First-principles data

crystal, space group, method, remark, result
AlIn₄Sb₅, R3m, PET-OMat-S (machine-learned potential), -, "C44 15.90 GPa; VRH Poisson's ratio 0.309; theoretical Vickers hardness (H_v, empirical model) 2.704 GPa; longitudinal acoustic velocity (polycrystalline average) 3.545 km/s; aggregate shear-wave velocity V_S 1.862 km/s; Debye temperature (elastic) 189.2 K"
SnCoFeCr, F4̄3m, DFT-PBEsol, doubtful, C44 85.12 GPa; largest local magnetic moment (spin contribution) 2.576 μ_B; VRH Poisson's ratio 0.341; longitudinal acoustic velocity (polycrystalline average) 5.236 km/s; aggregate shear-wave velocity V_S 2.575 km/s; Debye temperature (elastic) 365.1 K
PbZrCa₂O₆, R3, SevenNet-0 (machine-learned potential), -, C44 56.20 GPa; VRH Poisson's ratio 0.302; longitudinal acoustic velocity (polycrystalline average) 5.840 km/s; aggregate shear-wave velocity V_S 3.108 km/s; Debye temperature (elastic) 427.3 K
BaSr2Cu, P4mm, PET-OMAD-S (machine-learned potential), -, C44 8.65 GPa; VRH Poisson's ratio 0.271; longitudinal acoustic velocity (polycrystalline average) 2.655 km/s; aggregate shear-wave velocity V_S 1.488 km/s; Debye temperature (elastic) 145.1 K
Zr₃CN, R32, SevenNet-0 (machine-learned potential), -, C44 63.21 GPa; VRH Poisson's ratio 0.350; longitudinal acoustic velocity (polycrystalline average) 6.346 km/s; aggregate shear-wave velocity V_S 3.045 km/s; Debye temperature (elastic) 410.6 K
ZnBa₂O₂ClBr, I4mm, SevenNet-l3i5+D3(BJ) (machine-learned potential), -, C44 19.59 GPa; VRH Poisson's ratio 0.284; longitudinal acoustic velocity (polycrystalline average) 3.899 km/s; aggregate shear-wave velocity V_S 2.143 km/s; Debye temperature (elastic) 256.4 K
TiZnCuAgSe₄, I4̄, PET-OMat-S (machine-learned potential), -, C44 16.88 GPa; VRH Poisson's ratio 0.387; longitudinal acoustic velocity (polycrystalline average) 3.799 km/s; aggregate shear-wave velocity V_S 1.629 km/s; Debye temperature (elastic) 189.9 K
HfBa₂S₂Te₂, I4/mmm, PET-OMat-S (machine-learned potential), -, C44 12.58 GPa; VRH Poisson's ratio 0.278; longitudinal acoustic velocity (polycrystalline average) 3.572 km/s; aggregate shear-wave velocity V_S 1.980 km/s; Debye temperature (elastic) 207.2 K
Ta2CO, P-3m1, SevenNet-l3i5 (machine-learned potential), -, C44 66.93 GPa; VRH Poisson's ratio 0.374; longitudinal acoustic velocity (polycrystalline average) 5.823 km/s; aggregate shear-wave velocity V_S 2.614 km/s; Debye temperature (elastic) 391.5 K
CoKSe₂, R3m, PET-OMat-S (machine-learned potential), -, C44 22.64 GPa; VRH Poisson's ratio 0.263; longitudinal acoustic velocity (polycrystalline average) 4.223 km/s; aggregate shear-wave velocity V_S 2.395 km/s; Debye temperature (elastic) 283.7 K
Au₃Mg₂Ca, P4/mmm, PET-OMat-S (machine-learned potential), -, C44 32.94 GPa; VRH Poisson's ratio 0.332; longitudinal acoustic velocity (polycrystalline average) 3.222 km/s; aggregate shear-wave velocity V_S 1.617 km/s; Debye temperature (elastic) 199.0 K
MgSrNI, P6₃mc, PET-OMAD-S (machine-learned potential), -, C44 20.94 GPa; VRH Poisson's ratio 0.280; longitudinal acoustic velocity (polycrystalline average) 4.430 km/s; aggregate shear-wave velocity V_S 2.448 km/s; Debye temperature (elastic) 293.1 K
Rh₂TaMg, P4/mmm, PET-OMat-S (machine-learned potential), -, C44 64.91 GPa; VRH Poisson's ratio 0.315; longitudinal acoustic velocity (polycrystalline average) 4.289 km/s; aggregate shear-wave velocity V_S 2.231 km/s; Debye temperature (elastic) 295.4 K
La₂Ag, P4/mmm, MACE-MPA-0 (machine-learned potential), -, C44 23.24 GPa; VRH Poisson's ratio 0.295; longitudinal acoustic velocity (polycrystalline average) 2.984 km/s; aggregate shear-wave velocity V_S 1.610 km/s; Debye temperature (elastic) 170.7 K
LiRbTeO₄, I4̄, PET-OMat-S+D3(BJ) (machine-learned potential), -, C44 9.30 GPa; VRH Poisson's ratio 0.273; longitudinal acoustic velocity (polycrystalline average) 3.446 km/s; aggregate shear-wave velocity V_S 1.926 km/s; Debye temperature (elastic) 241.4 K
Sr2SbBr, R-3m, PET-OMAD-S (machine-learned potential), -, C44 17.57 GPa; VRH Poisson's ratio 0.239; longitudinal acoustic velocity (polycrystalline average) 3.197 km/s; aggregate shear-wave velocity V_S 1.873 km/s; Debye temperature (elastic) 188.4 K
GaSc₂YO, P4/mmm, SevenNet-l3i5 (machine-learned potential), -, C44 37.85 GPa; VRH Poisson's ratio 0.345; longitudinal acoustic velocity (polycrystalline average) 6.085 km/s; aggregate shear-wave velocity V_S 2.962 km/s; Debye temperature (elastic) 374.6 K
In₃Ti, I4/mmm, MACE-MPA-0 (machine-learned potential), -, C44 26.51 GPa; VRH Poisson's ratio 0.317; longitudinal acoustic velocity (polycrystalline average) 3.898 km/s; aggregate shear-wave velocity V_S 2.019 km/s; Debye temperature (elastic) 242.9 K
PbMgSeTe, R3m, PET-OMAD-S (machine-learned potential), -, C44 30.51 GPa; VRH Poisson's ratio 0.280; longitudinal acoustic velocity (polycrystalline average) 3.479 km/s; aggregate shear-wave velocity V_S 1.923 km/s; Debye temperature (elastic) 213.0 K
Mg₃YCa₂, P4/mmm, PET-MAD-S 1.6 (machine-learned potential), -, C44 28.06 GPa; VRH Poisson's ratio 0.264
Fe₂LiIO₆, R3, SevenNet-0 (machine-learned potential), -, C44 27.63 GPa; VRH Poisson's ratio 0.292; longitudinal acoustic velocity (polycrystalline average) 4.581 km/s; aggregate shear-wave velocity V_S 2.484 km/s; Debye temperature (elastic) 362.9 K
BiTl₃S₄, I4/mmm, PET-MAD-S 1.6 (machine-learned potential), -, C44 13.81 GPa; VRH Poisson's ratio 0.338; longitudinal acoustic velocity (polycrystalline average) 3.039 km/s; aggregate shear-wave velocity V_S 1.502 km/s; Debye temperature (elastic) 170.2 K
Ca2CuO4, I4/mmm, MACE-MPA-0 (machine-learned potential), -, C44 58.66 GPa; VRH Poisson's ratio 0.289; longitudinal acoustic velocity (polycrystalline average) 6.955 km/s; aggregate shear-wave velocity V_S 3.790 km/s; Debye temperature (elastic) 546.9 K
Al₂InScO₆, P3̄m1, MACE-MPA-0 (machine-learned potential), -, C44 125.4 GPa; VRH Poisson's ratio 0.283; longitudinal acoustic velocity (polycrystalline average) 8.159 km/s; aggregate shear-wave velocity V_S 4.487 km/s; Debye temperature (elastic) 670.8 K